Calculated properties

[DFT (PBEsol)] GaAgPtIn in F-43m (remark: doubtful): density of states within about 0.2 eV of the Fermi level = 0.278 states/eV per atom
[DFT (PBE)] In2AlN2Sb in P3m1 (remark: doubtful): density of states within about 0.2 eV of the Fermi level = 0.188 states/eV per atom
[DFT-LDA] AlCaLiP2 in Pmmm, ε_biax = -0.75% in the (001) plane (remark: doubtful: it relaxed to a cell whose proportions differ from the given one's by over 8%): density of states within about 0.2 eV of the Fermi level = 0.454 states/eV per atom, energy relative to the unstrained cell = 1.143 meV/atom, mean in-plane stress, positive in tension = -0.720 GPa
[DFT (PBEsol)] TaHfCN in P3m1: density of states within about 0.2 eV of the Fermi level = 0.666 states/eV per atom, mean Fermi velocity = 3.232 10⁵ m/s